First-principles data

Crystal  Theory  Remark  Result
amorphous Sn78Al22 oxide  r2SCAN+rVV10  a learned potential made the glass  ρ 5.982 g/cm^3; Young's modulus 127 GPa; average number of nearest neighbors per cation 5.63; bond length (mean) 2.021 Å; energy of formation from the elements -2.01 eV/atom
melt-quenched amorphous germanium-arsenic-tellurium (5 at.% Ge, 29 at.% As and 66 at.% Te)  r2SCAN+rVV10  a learned potential made the glass  ρ 5.411 g/cm^3; Young's modulus 19.1 GPa; mean coordination number 2.47; bond length (mean) 2.675 Å; energy of formation from the elements 0.108 eV/atom
melt-quenched amorphous arsenic-antimony-tellurium-selenium (27 at.% As, 6 at.% Sb, 54.9 at.% Te and 12.1 at.% Se)  a learned potential  -  ρ 5.396 g/cm^3; atom density 30.32 atoms/nm³; mean coordination number 2.533
melt-quenched amorphous Si24.7Mg14.1Ba5.3O30.2N25.7  r2SCAN+rVV10  a learned potential made the glass  ρ 3.318 g/cm^3; Young's modulus 108 GPa; average number of nearest neighbors per cation 4.63; bond length (mean) 2.049 Å; energy of formation from the elements -2.13 eV/atom